Calculations on hafnium titanium antimonide (Hf3Ti2Sb3) (P63/mcm) with DFT (PBEsol) yield a density of electronic states g(E) within roughly 0.4 eV on either side of the Fermi level of 0.845 states/eV per atom.

Calculations on RbLiH2BrCl3 (P1) with DFT (PBEsol) yield a theoretical density of 2.486 g cm⁻³, a ⟨d_NN⟩ of 1.896 Å, a lattice constant a of 5.754 Å, a unit cell dimension b of 6.358 Å, a lattice parameter c of 6.375 Å and an average Cl nearest-neighbor distance of 1.539 Å.